DFT results

ZnBeSe2 (space group I-42d) | HSEsol | magnetic moment 0.00 μB per atom
SiSe₂ (space group P2₁/c) | r2SCAN+rVV10 | magnetic moment 0.00 μB per atom
CaLaMgTaO6 (space group P21) | HSE06 hybrid DFT | magnetic moment 0.00 μB per atom
CuMg2InS4 (space group Pmn21) | r2SCAN+rVV10 | magnetic moment 0.00 μB per atom
zinc selenide ZnSe | r2SCAN meta-GGA | magnetic moment 0.00 μB per atom
lithium yttrium palladium germanide LiYPdGe₂ (space group I4̄m2) | r2SCAN meta-GGA | magnetic moment 0.00 μB per atom
BiClF₈ (space group P1̄) | HSE06+D3 | magnetic moment 0.00 μB per atom
La2SiN3 (space group C2/m) | r2SCAN meta-GGA | magnetic moment 0.00 μB per atom
Sr₂Ca₃Bi₄ intermetallic (space group P2₁/c) | r2SCAN+rVV10 | magnetic moment 0.00 μB per atom
As2Se2S (space group C2/m) | r2SCAN+rVV10 | magnetic moment 0.00 μB per atom
ErPdCu₄ intermetallic (space group F4̄3m) | r2SCAN meta-GGA (remark: 4f moments left out) | magnetic moment 0.00 μB per atom
neodymium manganese platinum oxide Nd₂MnPtO₆ (space group P2₁/c) | r2SCAN+U (remark: 4f moments left out) | magnetic moment 0.00 μB per atom
copper magnesium aluminum selenide CuMg₂AlSe₄ (space group I4̄2m) | r2SCAN+rVV10 | magnetic moment 0.00 μB per atom
BiGaO3 (space group Pcca) | r2SCANh | magnetic moment 0.00 μB per atom
Sr₃Al₂Sn₄ intermetallic (space group C2/m) | r2SCAN meta-GGA | magnetic moment 0.00 μB per atom
VNi₁₅Al₄ intermetallic (space group P4/mmm) | r2SCAN meta-GGA (remark: the magnetic order is undecided) | magnetic moment 0.13 μB per atom
aluminum hafnium oxide Al₂HfO₅ (space group Cmcm) | r2SCAN meta-GGA | magnetic moment 0.00 μB per atom
calcium palladium silicide Ca₃Pd₇Si₄ (space group C2/m) | r2SCAN meta-GGA | magnetic moment 0.00 μB per atom
Cr2UO6 (space group P-31m) | r2SCAN meta-GGA | magnetic moment 0.00 μB per atom
Zr₄Os intermetallic (space group I4/m) | r2SCAN meta-GGA | magnetic moment 0.00 μB per atom
palladium telluride Pd₈Te (space group I4/mmm) | r2SCAN meta-GGA | magnetic moment 0.00 μB per atom
barium ruthenium oxide Ba₂Ru₇O₁₈ (space group P1̄) | r2SCAN meta-GGA | magnetic moment 0.00 μB per atom
lanthanum platinum oxide La₂PtO₄ (space group Cmce) | r2SCAN+rVV10 | magnetic moment 0.00 μB per atom
Ge(SeO₃)₂ (space group P2₁/c) | HSE06+D3 | magnetic moment 0.00 μB per atom